tetragonal NbRhCoGa (space group I-4m2), point defect Co_Nb⁰, supercell size: 32 atoms by HSE12s => density of states within about 0.4 eV of the Fermi level 0.203 states/eV per atom
monoclinic Na6CdGe2 (space group C2/m), point defect In_Cd, 1/4 substitution by DFT (PBEsol) => density of states within about 0.4 eV of the Fermi level 0.237 states/eV per atom
rhombohedral TaS2 (space group R-3m), point defect Cu_Ta, 1/8 substitution by HSEsol => density of states within about 0.4 eV of the Fermi level 0.349 states/eV per atom
tetragonal FeNi4Zn3 (space group P4/mmm) by DFT-LDA => density of states within about 0.4 eV of the Fermi level 0.589 states/eV per atom, spin polarisation near the Fermi level -13.58 %, largest spin moment on one atom 2.323 μB
triclinic HfTi4N (space group P-1), point defect v_Ti⁰ (13-fold site), supercell size: 36 atoms by DFT (PBEsol) => density of states within about 0.4 eV of the Fermi level 0.989 states/eV per atom
triclinic BeCdSn4Zn2Te8 (space group P-1) by DFT (PBEsol) => density of states within about 0.4 eV of the Fermi level 0.285 states/eV per atom
tetragonal PtNi3Si2 (space group P4mm), point defect Ge_Si (next to 5 Ni and 4 Pt), 1/8 substitution by optB86b-vdW => density of states within about 0.4 eV of the Fermi level 0.256 states/eV per atom
monoclinic Ti4PdS8 (space group C2/m), point defect Br_S (site 1 of 3), 1/16 substitution by r2SCAN meta-GGA => density of states within about 0.4 eV of the Fermi level 0.415 states/eV per atom
orthorhombic AuTaS3 (space group Cmcm) by r2SCAN meta-GGA => density of states within about 0.4 eV of the Fermi level 0.045 states/eV per atom
Ru7Co3 (space group P-6m2), Ga substituting for Co (site 2 of 2), 16.7% Ga by r²SCAN+rVV10 => density of states within about 0.4 eV of the Fermi level 0.875 states/eV per atom, spin polarisation near the Fermi level -8.54 %, net spin moment of the cell 7.837 μB, largest spin moment on one atom 1.766 μB
LaCr4Se8 (space group R-3m), neutral La interstitial, 26-atom cell by r2SCAN meta-GGA => density of states within about 0.4 eV of the Fermi level 0.245 states/eV per atom, spin polarisation near the Fermi level 33.27 %, net spin moment of the cell 23.3 μB, largest spin moment on one atom 3.091 μB
tetragonal MgTi2Sn (space group P4/mmm), point defect Ti_Sn⁰, supercell size: 32 atoms by DFT-LDA => density of states within about 0.4 eV of the Fermi level 1.084 states/eV per atom
tetragonal MnPd5As (space group P4/mmm), point defect v_Pd⁰ (11-fold site), supercell size: 28 atoms by r2SCAN meta-GGA => density of states within about 0.4 eV of the Fermi level 0.324 states/eV per atom, spin polarisation near the Fermi level 20.88 %, net spin moment of the cell 18.51 μB, largest spin moment on one atom 4.368 μB
monoclinic CoPt3Cu3Ni (space group C2) by DFT (PBEsol) (remark: doubtful: it relaxed to a cell whose proportions differ from the given one's by over 8%) => density of states within about 0.4 eV of the Fermi level 1.015 states/eV per atom, spin polarisation near the Fermi level -47.09 %, largest spin moment on one atom 1.836 μB, energy of mixing from CoPt3Ni4 and CoPt3Cu4 in the Imm2 structure -1.670 meV/atom
orthorhombic LaNi2In (space group Pmma), point defect Ga_In, 1/8 substitution by r2SCAN meta-GGA => density of states within about 0.4 eV of the Fermi level 0.647 states/eV per atom
orthorhombic MgAg2Ga5 (space group Pbam), point defect v_Ag⁰, supercell size: 32 atoms by DFT (PBEsol) => density of states within about 0.4 eV of the Fermi level 0.331 states/eV per atom
orthorhombic YNb2Ge2 (space group Fmmm) by SOGGA => density of states within about 0.4 eV of the Fermi level 0.347 states/eV per atom
tetragonal TaRuPd2 (space group P4/mmm), point defect Ni_Ru, 1/8 substitution by HSE03 => density of states within about 0.4 eV of the Fermi level 0.443 states/eV per atom
monoclinic Cu2I3 (space group Cc) by OFR2 => density of states within about 0.4 eV of the Fermi level 0.913 states/eV per atom
monoclinic Pt2Se3Te (space group Pm), point defect v_Se⁰ (site 3 of 3), supercell size: 24 atoms by DFT-LDA => density of states within about 0.4 eV of the Fermi level 0.366 states/eV per atom
tetragonal YCu2Ga2 (space group I4/mmm), point defect v_Y⁰, supercell size: 25 atoms by DFT-LDA => density of states within about 0.4 eV of the Fermi level 0.494 states/eV per atom
tetragonal Zr4NiCu (space group I422) by HSE06 hybrid DFT => density of states within about 0.4 eV of the Fermi level 0.849 states/eV per atom
triclinic Ti2Fe2Co7Au (space group P1), middle dopant–dopant configuration by DFT (PBEsol) (remark: doubtful) => density of states within about 0.4 eV of the Fermi level 1.139 states/eV per atom, spin polarisation near the Fermi level -55.16 %, net spin moment of the cell 26.23 μB, largest spin moment on one atom 2.817 μB, interaction energy of the pair (negative for attraction) -0.530 eV
tetragonal Ca2PdIn8 (space group P4/mmm), point defect Ti_Ca, x_Ti = 25% by AM05 => density of states within about 0.4 eV of the Fermi level 0.430 states/eV per atom
Sc3Fe4Ge2Si2 (space group Immm), neutral Sc vacancy (6-fold site), 33-atom cell by DFT (PBEsol) (remark: not the ground state) => density of states within about 0.4 eV of the Fermi level 0.900 states/eV per atom, spin polarisation near the Fermi level -33.97 %, net spin moment of the cell 18.48 μB, largest spin moment on one atom 1.710 μB
Ca3Pt2Ga9 (space group C2/m), Mg substituting for Ca (16-fold site), 1 in 6 by r²SCAN+D3(BJ)+SOC => density of states within about 0.4 eV of the Fermi level 0.287 states/eV per atom
monoclinic Hf3Zr2Ti2N7 (space group C2/m) by DFT-LDA => density of states within about 0.4 eV of the Fermi level 0.395 states/eV per atom
trigonal Nb2Mo6C3N5 (space group P3m1), point defect W_Mo (site 2 of 6), x_W = 16.7% by HSE06 hybrid DFT => density of states within about 0.4 eV of the Fermi level 0.240 states/eV per atom
tetragonal HfZr2CN2 (space group I4/mmm), point defect O_C, 1/5 substitution by DFT (PBEsol) => density of states within about 0.4 eV of the Fermi level 0.299 states/eV per atom
triclinic La3Ga3Al (space group P-1), point defect Sr_La (next to 4 Al and 7 Ga), 1/12 substitution by r2SCAN meta-GGA (remark: doubtful: the cells may differ in a second way, such as a distortion that only some of them made, so their differences needn't come from the stated change) => density of states within about 0.4 eV of the Fermi level 0.694 states/eV per atom
rhombohedral Ru2Ni2Cu3 (space group R3m), point defect Ag_Ru (next to 6 Cu and 6 Ru), x_Ag = 25% by r2SCAN meta-GGA => density of states within about 0.4 eV of the Fermi level 0.905 states/eV per atom
hexagonal HfWRuC (space group P-6m2), point defect v_C⁰, supercell size: 32 atoms by r2SCAN meta-GGA => density of states within about 0.4 eV of the Fermi level 0.568 states/eV per atom